First-principles data

We ran r2SCAN meta-GGA on an O atom (bonded to 1 In and 2 Ga; to 1 In, 2 Ga and 1 Zn without the defect; 1.71 Å from the defect) at interstitial H (charge -1; as a hydroxyl; nearest metals Zn at 2.1 Å, Ga at 2.3 Å, Ga at 2.5 Å, In at 2.9 Å and In at 3.2 Å) in non-crystalline InGaZnO4 formed by cooling at 270 kelvin per picosecond (remark: such values missed their lab check; a learned potential made the glass; metals trap two of the electrons, and in HSE06 such forms are almost never as stable as charge +1; includes a lasting rearrangement of the glass; the sign means little, as η is near 1) and found that its quadrupole coupling C_Q of ¹⁷O is -3.87 MHz and its field-gradient asymmetry η is 0.91.